First-principles data

Calculations on a (11-20) slab of trigonal Ir<sub>3</sub>Si<sub>2</sub> (P-3m1) (slab thickness = 6.0 Å) with DFT-r2SCAN yield an E<sub>surf</sub> of 2.35 J/m².